PBEsol gives the Li_Si defect in Fe3Si (Fm-3m) (sublattice concentration 1/8) (remark: doubtful) a M_tot per cell of 39.01 μB. HSE06 gives a sheet of PtSnMoS6 (P312) (2-layer slab) a calculated band gap of 0.45 eV. r2SCAN gives the BaPtSi3(100) surface (I4mm) (11.0 Å slab) a DOS within ~0.2 eV of E_F of 0.410 states/eV per atom. PET-MAD-S 1.6 (machine-learned potential) predicts that the Ba2CaAu(11-20) surface (R3m) (8.9 Å slab) has a γ_surf of 0.43 J m⁻². PBEsol gives the (100) surface of WRh3 (Pmmn) (4.3 Å film) an E_vac − E_F of 5.16 eV. r2SCAN predicts that ordered Hf0.5Ti1.5Pt3Ni3 (Fmm2) has a ΔE_f of -0.77 eV per atom. r²SCAN+rVV10 predicts that the CaNiIn2(001) surface (Cmcm) (15.0 Å slab) has a DOS within ~0.2 eV of E_F of 0.590 states/eV per atom. PBEsol gives TaW2 (P21/m) a bulk modulus B of 285 GPa. r²SCAN+SOC predicts that the La2SbSe(11-20) surface (R-3m) (6.6 Å slab) has an E_vac − E_F of 3.08 eV. r2SCAN gives the Re_Ge defect in Ge2N2O (Cmc2_1) (dopant: Re, 8.33%) a M_tot per cell of 1 μB and a maximum atom-resolved spin moment of 0.445 μB. r2SCAN gives RaIrPtSe6 (P312) a calculated band gap of 0.00 eV. WC predicts that Ta3Al2C (P4_132) (remark: doubtful: it includes the strain energy of another functional's geometry) has a ΔE_f of -0.50 eV per atom. PBEsol gives a (110) film of HfO2 (~11 Å thick) a CBM depth below vacuum of 1.81 eV. r2SCAN gives the ordered Cd0.75Zn0.25S0.5Se0.5(010) surface (Amm2) (5.3 Å slab) (remark: doubtful: it includes the strain energy of another functional's geometry) a γ_surf of 0.53 J m⁻². HSE06 gives the CsAlH2(100) surface (Cmcm) (8.9 Å slab) a γ_surf of 0.33 J m⁻². PBEsol predicts that the ordered LiMg0.5Zn0.5N(11-20) surface (R3m) (5.2 Å slab) has a γ_surf of 1.34 J m⁻². SCAN predicts that a neutral Rh vacancy (5-fold site) in Ca2Rh3PtSn4 (P-4m2) (30-atom cell) has a DOS within ~0.4 eV of E_F of 0.517 states/eV per atom. r²SCAN+SOC predicts that Ca2MgCu4Ga3 (C222) has a DOS within ~0.4 eV of E_F of 0.442 states/eV per atom. PBEsol predicts that Tl2Te (Cmcm) has a length of lattice vector a of 4.520 angstrom, a cell parameter along the b axis of 7.799 angstrom, a lattice parameter c of 11.76 angstrom, a density of 8.597 g/cc, a mean NN distance of 3.185 angstrom and a mean Tl–neighbor distance (6 nearest neighbors) of 3.301 angstrom. r2SCAN predicts that LaTiIr2Ga (I-4m2) has a DOS within ~0.2 eV of E_F of 0.750 states/eV per atom. HSEsol gives Zn2InSb2 (P-3m1) a calculated band gap of 0.00 eV. MACE-MPA-0 (machine-learned potential) gives TiNb4C4 (I4/m) a shear modulus (VRH average) of 139.9 GPa, a Hill-averaged Young's modulus of 353.1 GPa, a single-crystal elastic constant C11 of 422.6 GPa, a single-crystal elastic constant C12 of 141.6 GPa, a single-crystal elastic constant C13 of 139.3 GPa and a single-crystal elastic constant C33 of 560.7 GPa. PET-MAD-S 1.6 (machine-learned potential) predicts that the TiPdSi(10-10) surface (P-62m) (9.2 Å slab) has a γ_surf of 2.21 J m⁻². HSE06+D3(BJ) predicts that the Va_W[0] defect (next to 5 S and 1 Se) in ordered WVS3.5Se0.5 (Cm) (supercell of 24 atoms) has a DOS within ~0.4 eV of E_F of 0.127 states/eV per atom, an electron spin polarization in an energy window around E_F of 6.56 %, a M_tot per cell of 4.055 μB and a maximum atom-resolved spin moment of 1.105 μB.